Calculated properties

With r2SCAN+rVV10, we obtain for C12H14Br2I4N2Pb (P21/c, #14) an electrons per atom (filled shells, Pb 6p) of 1.6, a band centre from the valence band top (filled shells, Pb 6p) of -3.23 eV, an electrons per atom (filled shells, C 2p) of 2.8, a band centre from the valence band top (filled shells, C 2p) of -5.30 eV, an electrons per atom (filled shells, I 5p) of 5.5 and a band centre from the valence band top (filled shells, I 5p) of -1.29 eV. With r2SCAN+rVV10, we obtain for La5Te7 (C2/m) an electrons per atom (filled shells, La 5d) of 1.9, an electrons per atom (filled shells, La 4f) of 0.2, a band centre from the Fermi level (filled shells, La 4f) of -2.57 eV, an electrons per atom (filled shells, Te 5s) of 1.7, a band centre from the Fermi level (filled shells, Te 5s) of -11.58 eV and an electrons per atom (filled shells, Te 5p) of 4.5. With r2SCAN, we obtain for ScCoC (C2/m, #12) an electrons per atom (filled shells, Sc 3d) of 1.9, a band centre from the Fermi level (filled shells, Sc 3d) of -2.45 eV, an electrons per atom (filled shells, Co 3d) of 7.8, a band centre from the Fermi level (filled shells, Co 3d) of -2.29 eV, an electrons per atom (filled shells, C 2p) of 3.4 and a band centre from the Fermi level (filled shells, C 2p) of -4.40 eV. With r2SCAN, we obtain for AgZn6Ga5 (Pmmm) an electrons per atom (filled shells, Ga 4p) of 2.7 and a band centre from the Fermi level (filled shells, Ga 4p) of -3.93 eV. With r2SCAN+rVV10, we obtain for Cs3ThPu2Se6 (C2/m, #12) an electrons per atom (filled shells, Cs 5p) of 6.0, a band centre from the Fermi level (filled shells, Cs 5p) of -10.35 eV, an electrons per atom (filled shells, Th 6d) of 2.3, an electrons per atom (filled shells, Th 5f) of 0.6, a band centre from the Fermi level (filled shells, Th 5f) of -3.06 eV and an electrons per atom (filled shells, Pu 6d) of 1.8. Calculations on Sc5Pt2Te2 (Cmce, #64) with r2SCAN yield an electrons per atom (filled shells, Te 5p) of 4.7 and a band centre from the Fermi level (filled shells, Te 5p) of -3.91 eV. Calculations on Mg3NbRh4 (Pmmm) with r2SCAN yield an electrons per atom (filled shells, Nb 4d) of 4.1, a band centre from the Fermi level (filled shells, Nb 4d) of -3.51 eV, an electrons per atom (filled shells, Rh 4d) of 8.6 and a band centre from the Fermi level (filled shells, Rh 4d) of -2.48 eV. Calculations on PtP2S6 (R3, #146) with r2SCAN+rVV10 yield an electrons per atom (filled shells, Pt 5d) of 8.3, a band centre from the valence band top (filled shells, Pt 5d) of -3.84 eV, an electrons per atom (filled shells, P 3p) of 2.9, an electrons per atom (filled shells, S 3p) of 4.4 and a band centre from the valence band top (filled shells, S 3p) of -2.76 eV.